hydroxylated α-Al2O3 (0001) slab with 15.3 bridging OH per square nanometre, one impact of a neutral 25 eV Ar atom, normal incidence, impact parameter 1.44 Å to H (0.8 Å above the top) and 0.95 Å to O (at the top), slab at 0 K, depths below the host's highest atom, negative above it by r2SCAN molecular dynamics (remark: the total energy wasn't well conserved; one trajectory, not a mean) => potential energy change at 37.4 fs 12.63 eV, potential energy change at 52.4 fs 15.69 eV, potential energy change at 128 fs 14.42 eV, potential energy change at 168.7 fs 11.86 eV, potential energy change at 197 fs 7.25 eV, potential energy change at 224.6 fs 7.72 eV
rearranged form of bare monoclinic HfO2(001), then modified (O replaced by 2 F: 0.9 per nm²), recoil ejection of HfF from the surface, kick along the outward normal to the group HfF as a whole with ligands that it shared with its neighbours, which has 5 Hf-O and 1 F-Hf bonds to the surface and whose Hf lies 1.20 Å below the highest atom, 1.06 nm² cell at 0 K, one trajectory after a recoil of 18.98 eV by r2SCAN molecular dynamics => potential energy change at 13.65 fs 2.10 eV, potential energy change at 24.95 fs 4.21 eV, potential energy change at 39.68 fs 6.00 eV, potential energy change at 55.91 fs 8.05 eV, potential energy change at 73.56 fs 9.72 eV, potential energy change at 95.94 fs 11.03 eV
ZnO(10-10) (wurtzite), bare then modified, O ⟶ 2 F at 4.5 nm⁻², recoil ejection of ZnF from the surface, 7.219 eV recoil along the outward surface normal applied to ZnF as a unit, bridging ligands included, 1 Zn-O, 4 Zn-F and 1 F-Zn surface bonds, Zn 0.88 Å beneath the topmost atom, 1.34 nm² supercell, T = 0 K, single MD trajectory by r2SCAN molecular dynamics (remark: may be off, as the trajectory didn't conserve energy well) => potential energy change at 14.16 fs 0.73 eV, potential energy change at 27.95 fs 1.31 eV, potential energy change at 42.36 fs 2.08 eV, potential energy change at 58.47 fs 2.92 eV, potential energy change at 79.42 fs 3.78 eV, potential energy change at 100.42 fs 4.00 eV
GaN(0001), with three Cl for every four top Ga atoms, recoil ejection of N from the surface, kick along the outward normal to the N atom, which has 4 N-Ga bonds to the surface and lies 2.76 Å below the highest atom, 1.05 nm² cell at 0 K, one trajectory after a recoil of 12.44 eV by r2SCAN molecular dynamics => potential energy change at 4.2 fs 1.42 eV, potential energy change at 8.77 fs 3.60 eV, potential energy change at 13.06 fs 5.56 eV, potential energy change at 19.04 fs 7.34 eV, potential energy change at 26.53 fs 8.61 eV, potential energy change at 36.09 fs 9.17 eV
initially clean Cu(100) with 1.0 Cl atoms added per nm², recoil ejection of CuCl from the surface, recoil of 5.193 eV along the outward normal given to the entire CuCl group with the ligands it shares with neighbours, 8 Cu–Cu and 3 Cl–Cu surface bonds, Cu 1.67 Å beneath the top atom, cell area 1.01 nm², 0 K, one trajectory by r2SCAN molecular dynamics => potential energy change at 186.65 fs 4.19 eV
Si0.5Ge0.5(100)-(2×1), with one H on each dimer atom, recoil ejection of H from the surface, kick along the outward normal to the H atom, which has 1 H-Si bond to the surface and lies 0.08 Å below the highest atom, 1.22 nm² cell at 0 K, one trajectory after a recoil of 3.707 eV by r2SCAN molecular dynamics => potential energy change at 2.13 fs 1.08 eV, potential energy change at 4.91 fs 2.44 eV, potential energy change at 9.06 fs 3.09 eV, potential energy change at 14.97 fs 3.36 eV
Si(111) surface terminated by one H per top-layer Si, after replacement of 7.8 per nm² of the H by F, one impact of a neutral 25 eV Ar atom, normal incidence, aimed 0.1 Å from the highest Si atom, on a line passing 0.10 Å from an F 1.6 Å above the top and 0.10 Å from an Si at the top, slab at 0 K, depths below the host's highest atom, negative above it by r2SCAN molecular dynamics (remark: one trajectory, not a mean) => potential energy change at 91.9 fs 14.93 eV, potential energy change at 132.7 fs 15.16 eV, potential energy change at 174.7 fs 12.20 eV, potential energy change at 216.7 fs 12.13 eV, potential energy change at 258.7 fs 11.36 eV, potential energy change at 300.7 fs 11.04 eV
amorphous SiO2 covered with Si-CH3 at 4.1 per 100 Å², one impact of a neutral 25 eV Ar atom, incidence angle 0° from the normal, aiming point displaced 0.1 Å from the centre of the widest gap between the outermost atoms, closest approach of the incident line 1.83 Å to O 1.7 Å down and 1.53 Å to O 2.5 Å down from the top, substrate temperature 0 K, depths taken below the uppermost host atom, with negative values above it by r2SCAN molecular dynamics (remark: the total energy wasn't well conserved; one trajectory, not a mean; a learned potential made the glass) => potential energy change at 38.8 fs 7.76 eV, potential energy change at 44.8 fs 11.81 eV, potential energy change at 127.3 fs 13.10 eV, potential energy change at 286.3 fs 9.47 eV, potential energy change at 467.8 fs 5.40 eV, potential energy change at 637.3 fs 3.72 eV
adsorbate-free Mo(110), one impact of a neutral 35 eV Ar atom, impact along the surface normal, target point offset 0.1 Å from the center of the largest top-layer opening, initial lateral distances 1.56 and 1.72 Å to top Mo atoms, substrate temperature 0 K, depths referenced to the highest host atom, positive inward by r2SCAN molecular dynamics (remark: one trajectory, not a mean) => potential energy change at 1 fs -0.03 eV, potential energy change at 6 fs 0.04 eV, potential energy change at 11 fs 0.40 eV, potential energy change at 16.1 fs 1.58 eV, potential energy change at 21.3 fs 5.42 eV, potential energy change at 27.1 fs 14.84 eV
reconstructed β-Si3N4(0001) without any termination, one impact of a neutral 35 eV Ar atom, normal incidence, aimed 0.1 Å from the highest atom (N), path passing 0.10 Å from N at the top and 1.47 Å from Si 0.6 Å below the top, slab at 0 K, depth below the host's highest atom (negative above) by r2SCAN molecular dynamics (remark: one trajectory, not a mean) => potential energy change at 296.4 fs 9.98 eV
initially bare Al(100), then modified (added F: 12.6 per nm²), recoil ejection of Al from the surface, kick along the outward normal to the Al atom, which has 6 Al-F and 2 Al-Al bonds to the surface and lies 1.16 Å below the highest atom, 1.27 nm² cell at 0 K, one trajectory after a recoil of 13.11 eV by r2SCAN molecular dynamics => potential energy change at 5.74 fs 2.56 eV, potential energy change at 12.86 fs 5.05 eV, potential energy change at 20.32 fs 4.67 eV, potential energy change at 30.25 fs 6.21 eV, potential energy change at 40.91 fs 6.62 eV, potential energy change at 50.21 fs 8.23 eV
bare amorphous InGaZnO4 plus 1.7 HBr/nm², recoil ejection of Br from the surface, outward normal impulse on the bromine atom, bound to 1 surface gallium atom and recessed 0.52 Å from the highest atom, recoil energy 4.917 eV, one trajectory in a 1.16 nm² cell at 0 K by r2SCAN molecular dynamics (remark: a learned potential made the glass) => potential energy change at 16.3 fs 0.74 eV, potential energy change at 32.8 fs 1.64 eV, potential energy change at 52.3 fs 2.42 eV, potential energy change at 76.3 fs 3.12 eV, potential energy change at 104.8 fs 3.57 eV, potential energy change at 139.3 fs 3.81 eV
initially clean Ge(100)-p(2×2) (asymmetric dimers) with 1.6 F/nm² added, recoil ejection of GeF from the surface, 5.713 eV center-of-mass recoil of GeF along the outward normal, with its Ge atom 1.68 Å below the highest atom and 3 Ge-Ge bonds to the substrate, cell area 1.28 nm², T = 0 K, one trajectory by r2SCAN molecular dynamics => potential energy change at 176.94 fs 4.55 eV, potential energy change at 225.97 fs 4.84 eV
initially bare NiAl(110), then modified (added Cl: 4.3 per nm²), recoil ejection of Al from the surface, kick along the outward normal to the Al atom, which has 6 Al-Ni, 4 Al-Al and 1 Al-Cl bonds to the surface and lies 1.92 Å below the highest atom, 0.92 nm² cell at 0 K, one trajectory after a recoil of 9.264 eV by r2SCAN molecular dynamics => potential energy change at 6.7 fs 0.69 eV, potential energy change at 13.94 fs 2.41 eV, potential energy change at 22.16 fs 2.70 eV, potential energy change at 30.9 fs 3.07 eV, potential energy change at 40.14 fs 3.88 eV, potential energy change at 51.67 fs 4.77 eV